Computed values

RPBE//r2SCAN+rVV10 gives the etch step (*O)3Si(OH) + HF(g) + H2O(g) → (*O)2SiF(OH) + *OH + H2O(g) (HF breaking the Si-O back bond, with H2O as the proton's relay) on amorphous SiO2 with a surface concentration of 1.4 free –OH sites/nm² (at the Si atom initially coordinated to four O atoms at 1.62, 1.63, 1.65 and 1.66 Å, breaking the 1.66 Å bond, 1.45 nm² supercell) (remark: r2SCAN+rVV10 missed its lab check on barriers; a lower adsorbed state, with the proton already passed, may exist; one patch of a glass that a learned potential made; one site of one small amorphous model; the surface is metastable, as it has a lower form) an activation barrier (from the adsorbed state) of 0.96 eV.

HSE06-D3(BJ)//r2SCAN+rVV10 predicts that the etch step *In + *PH + HCl(g) + H2O(g) → *In-Cl + *PH-H + H2O(g) (HCl splitting its H-Cl bond over In and PH, with H2O as the proton's relay) on InP(100)-(2×2), ending in P dimers with one H each (1.39 nm² slab cell) (remark: not checked against measurements; a lower path may exist) has an activation barrier (from the adsorbed state) of 0.83 eV, a transition-state energy (relative to the separated reactants) of -0.08 eV and a reverse barrier (from the adsorbed products) of 1.04 eV.

RPBE//r2SCAN+rVV10 predicts that the reaction SiH4(g) → SiH3* + H* (dissociative adsorption; SiH3 goes to the Al adatom and H to the Al rest atom) at an adatom and the nearest rest atom (bare Al and bare Al) on Al-adatom (2 × 2) structure of the clean AlN(0001) surface (A_cell = 1.00 nm²) (remark: r2SCAN+rVV10 missed its lab check on barriers; other bonds change too) has an activation barrier (from an intermediate) of 0.42 eV and a transition-state energy (relative to the separated reactants) of 0.17 eV.

r2SCAN on r2SCAN+rVV10 geometries predicts that the reaction Mg-O + H2O → Mg-OH + H-O of one molecule with one Mg-O bond in CaMgSi2O6 glass (at one 2.01 Å bond picked as typical, with the attacked Mg bonded to 6 O, and the leaving O to 1 Si, 2 Mg and 1 Ca at angles of 100°, 110° and 126° to the bond) (remark: barely checked against measurements; a learned potential made the glass; other bonds change too; probably about 0.2 eV too low, to judge by coupled cluster on molecules; the search is unsure in glasses with a metal; includes the molecule's move from another atom, where it may react more easily; the attacked bond doesn't fully break) has an activation barrier (from the molecule's lowest state beside the bond) of 0.99 eV.

r2SCAN+rVV10 predicts that the ligand transfer F* + AlCl(CH3)2 → CH3* + AlFCl(CH3), which hands CH3 to a top Sc atom (originally bonded to 5 F) on ScF3(100) at its fivefold site (1.62 nm² cell) (remark: this method missed its lab check on barriers; a higher saddle may lie on the way; a lower path may exist; the barrier may be largely the molecule's release from another site) has an activation barrier (from the adsorbed state) of 0.73 eV, a transition-state energy (relative to the separated reactants) of -1.63 eV and a reverse barrier (from the adsorbed products) of 0.17 eV.

r2SCAN+rVV10 predicts that the reaction 2 As (top layer) → As2(g) + a dimer vacancy (desorption of a group V dimer) at the two atoms of one dimer (bare As and bare As) on clean β2(2×4)-reconstructed GaAs(001) (dimer in the top layer, surface cell of 2.55 nm²) (remark: not checked against measurements; for the first to leave a perfect terrace; no saddle was found) has an activation barrier of 3.56 eV.

r2SCAN+rVV10 predicts that the reaction O-H* + SiMe3(NMe2) → O-SiMe3* + HNMe2 (first ligand exchange) on hydroxylated hexagonal La2O3(0001) at a coverage of 10.0 OH per nm² (in-plane supercell area 1.20 nm²) (remark: this method missed its lab check on barriers; a higher saddle may lie on the way) has an activation barrier (from the adsorbed state) of 1.01 eV, a transition-state energy (relative to the separated reactants) of 0.22 eV, a reverse barrier (from the adsorbed products) of 2.01 eV and an overall barrier (largest rise from any state to a later one, desorption included) of 1.01 eV.

RPBE//r2SCAN+rVV10 gives the etch step (*Ge)(*GeH)2GeH + H2(g) → (*Ge)(*GeH)GeH2 + *GeH2 (H2 breaking the Ge-Ge chain bond) on Ge(110), with one H on each top Ge atom (1.36 nm² cell) (remark: r2SCAN+rVV10 missed its lab check on barriers) an activation barrier (from the adsorbed state) of 2.93 eV, a transition-state energy (relative to the separated reactants) of 2.95 eV and a reverse barrier of 1.68 eV.

RPBE//r2SCAN+rVV10 predicts that the reaction CH3* + H* → CH4(g) (recombinative desorption) at an atom of a step's edge and the lower terrace's nearest (C-CH3 and Si-H) on otherwise hydrogen-covered (0001) face of 4H-SiC with bilayer steps (in-plane supercell area 2.62 nm²) (remark: r2SCAN+rVV10 missed its lab check on barriers; a state with two lone dangling bonds may have a lower, spin-polarized form) has an activation barrier of 3.06 eV and a reverse barrier (from the adsorbed products) of 1.20 eV.

r2SCAN+rVV10 gives the etch step HBr(g) → Br (on 2 Zn) + H (on 1 O) (HBr splitting its H-Br bond, starting over Ga and O) on clean surface of amorphous InGaZnO4 (1.16 nm² slab cell) (remark: not checked against measurements; no saddle was found; one patch of a glass that a learned potential made) an activation barrier (from the start of the path) of 0.00 eV.

RPBE//r2SCAN+rVV10 gives the reaction 2 As (top layer) → As2(g) + a dimer vacancy (desorption of a group V dimer) at the two atoms of one dimer (bare As and bare As) on clean InAs(001)-β2(2×4) (the dimer is a top one, 2.96 nm² cell) (remark: not checked against measurements; for the first to leave a perfect terrace; no saddle was found) an activation barrier of 1.95 eV.

rev-vdW-DF2//r2SCAN+rVV10 gives the reaction Mo(CO)6 → MoC6O6* (in which the surface's Si-N bond parts) on a-Si3N4 with 4.3 F/nm² and 4.3 NH/nm² (in-plane cell area 1.16 nm²) (remark: r2SCAN+rVV10 missed its lab check on barriers; its edge-sharing tetrahedra may be unusually reactive; one patch of a glass that a learned potential made; the slab has a lower form) an activation barrier (from the adsorbed state) of 1.97 eV and a transition-state energy (relative to the separated reactants) of 1.48 eV.

RPBE//r2SCAN+rVV10 predicts that the etch step COF2(g) → COF (on 1 Mg and 1 O) + F (on 2 Mg) (COF2 breaking its C-F bond) on clean MgO(100) surface (A_cell = 1.41 nm²) (remark: not checked against measurements; a lower path may exist; the path starts from an adduct; the saddle covers only a later part of the step; the saddle may be that of another motion) has an activation barrier (from the start of the path) of 0.31 eV and a transition-state energy (relative to the separated reactants) of -0.18 eV.

RPBE//r2SCAN+rVV10 predicts that the reaction acetone → C3H5O* + H* (by C-H scission) on clean Ru(0001) surface (in-plane cell area 1.01 nm²) (remark: r2SCAN+rVV10 missed its lab check on barriers) has an activation barrier (from the adsorbed state) of 0.46 eV and a transition-state energy (relative to the separated reactants) of 0.72 eV.

r2SCAN+rVV10 predicts that the reaction MoCl5 → MoCl4* + Cl* on clean Cu(111) surface (in-plane cell area 0.88 nm²) (remark: this method missed its lab check on barriers) has an activation barrier (from the adsorbed state) of 0.26 eV and a transition-state energy (relative to the separated reactants) of -3.57 eV.

RPBE//r2SCAN+rVV10 gives the etch step (*Si)(*SiH)2SiH + HBr(g) → (*Si)(*SiH)SiHBr + *SiH2 (HBr breaking the Si-Si chain bond) on hydrogen-terminated silicon (110) with one Si-H bond per top-layer atom (A_cell = 1.25 nm²) (remark: r2SCAN+rVV10 missed its lab check on barriers) an activation barrier (from the adsorbed state) of 1.69 eV, a transition-state energy (relative to the separated reactants) of 1.74 eV, a reverse barrier of 1.03 eV and an overall barrier (largest rise from any state to a later one) of 1.74 eV.

rev-vdW-DF2//r2SCAN+rVV10 gives the reaction SiH2* → SiH* + H* (decomposition of an adsorbed fragment; the group's H moves to a surface Si atom that is bonded to its site) bridging neighbouring atoms of two dimers in one row (Si and Si) on otherwise clean Si(001)-2×1 with one P atom in the nearest top site of the same kind that isn't bonded to the site (in-plane supercell area 2.36 nm²) (remark: r2SCAN+rVV10 missed its lab check on barriers) an activation barrier of 0.88 eV.

optB88-vdW//r2SCAN+rVV10 predicts that the reaction C6H6N* + H2O → aniline + OH* at a full inhibitor layer of aniline (bound by aniline + OH* → C6H6N* + H2O; 3.9 per nm²) on amorphous Ta2O5 with 4.7 OH per nm² (1.27 nm² cell) (remark: r2SCAN+rVV10 missed its lab check on layers' densities and losses; one patch of a glass that a learned potential made; the slab has a lower form) has an activation barrier (from the adsorbed state) of 0.56 eV, a transition-state energy (relative to the separated reactants) of -0.27 eV, a reaction energy (from the separated reactants to the adsorbed products) of -1.29 eV, a reaction energy (from the separated reactants to the separated products) of 0.26 eV and a desorption energy of the gaseous product of 1.54 eV.

r2SCAN+rVV10 gives the reaction MoCl5 → MoCl4* + Cl* on amorphous WO3, OH coverage 4.1 nm⁻² (native WOx model) (in-plane cell area 1.46 nm²) (remark: this method missed its lab check on barriers; one patch of a glass that a learned potential made; the saddle may be that of another motion) an activation barrier (from the adsorbed state) of 0.70 eV and a transition-state energy (relative to the separated reactants) of -0.74 eV.

optB88-vdW//r2SCAN+rVV10 predicts that the reaction OH* + Si(nBu)(OH)3 → C4H11O3Si* + H2O (Si(nBu)(OH)3 = butyltrihydroxysilane) on amorphous HfO2 with 6.7 OH per nm² (1.19 nm² cell) (remark: r2SCAN+rVV10 missed its lab check on barriers; a lower path may exist; one patch of a glass that a learned potential made) has an activation barrier (from the adsorbed state) of 0.47 eV and a transition-state energy (relative to the separated reactants) of -1.45 eV.

HSE06-D3(BJ)//r2SCAN+rVV10 gives the reaction O-H* + MoO2Cl2 → O-MoO2Cl* + HCl (first ligand exchange) on hydroxylated monoclinic ZrO2(001), with 7.5 bridging OH per nm² (1.07 nm² cell) (remark: r2SCAN+rVV10 missed its lab check on barriers) an activation barrier (from the adsorbed state) of 1.79 eV, a transition-state energy (relative to the separated reactants) of -0.43 eV and a reverse barrier (from an intermediate) of 1.43 eV.

RPBE//r2SCAN+rVV10 predicts that the etch step (*Ge)2(*GeCl)SiCl + HCl(g) → (*Ge)(*GeCl)SiCl2 + *GeH (HCl breaking the Si-Ge back bond) on dimerized Si0.5Ge0.5(100)-(2×1) with all dimer atoms singly capped by chlorine (fourfold-coordinated Si, initially 2.04 Å from Cl and 2.38/2.39/2.46 Å from its Ge neighbors, 2.38 Å bond dissociates, 1.22 nm² simulation cell) (remark: r2SCAN+rVV10 missed its lab check on barriers; one random arrangement of the alloy) has an activation barrier (from the adsorbed state) of 2.23 eV, a transition-state energy (relative to the separated reactants) of 2.29 eV, a reverse barrier of 1.21 eV and an overall barrier (largest rise from any state to a later one) of 2.29 eV.

rev-vdW-DF2//r2SCAN+rVV10 gives the reaction SiMe3(NHSiMe3) → C6H18NSi2* + H* (by C-H scission; SiMe3(NHSiMe3) = hexamethyldisilazane) on clean W(110) surface (in-plane cell area 1.13 nm²) (remark: r2SCAN+rVV10 missed its lab check on barriers) an activation barrier (from the adsorbed state) of 0.29 eV and a transition-state energy (relative to the separated reactants) of -0.45 eV.

rev-vdW-DF2//r2SCAN+rVV10 predicts that the reaction Be (adatom) + Al (top layer) → Be (top layer) + Al (adatom) (an adatom's exchange into the top layer) on clean (10-10) surface of AlN (in-plane supercell area 1.23 nm²) (remark: not checked against measurements) has an activation barrier of 1.06 eV and a reverse barrier of 1.82 eV.